crystal & case & method & remark & result \\
\hline
Si-substituted GaN(0001) (one Si at the closest equivalent top-layer position with no bond to the reaction site, surface otherwise H-covered) & reaction CH3* + H* → CH4(g) (recombinative desorption) at two neighbouring top atoms (Ga-CH3 and Ga-H), H on 3 of every 4 surface atoms, 1.05 nm² slab cell & rev-vdW-DF2//r2SCAN+rVV10 & not checked against measurements; its electronic state is in doubt & ΔE_rxn (separated products) 1.77 eV \\
loss of one F atom from adsorbed CF3C(O)2CHC(CF3)O to the Cu(111) surface, leaving CF2C(O)CHC(CF3)(O)O* and F* & - & rev-vdW-DF2 & not checked against measurements & ΔE_rxn (species adsorbed separately) 0.62 eV \\
clean GaN(10-10) & reaction Zn(C2H5)2(g) → ZnC2H5* + C2H5* (dissociative adsorption; ZnC2H5 goes to the N atom and C2H5 to the Ga atom) at two bonded surface atoms (bare Ga and bare N), 1.32 nm² cell & RPBE//r2SCAN+rVV10 & not checked against measurements & E_rxn (product vs. separated reactants) -1.42 eV \\
CHNC* → CH* + CN* on Si-terminated IrSi(011) (b < a < c) & - & RPBE//rev-vdW-DF2 & not checked against measurements & ΔE_rxn (species adsorbed separately) 0.53 eV \\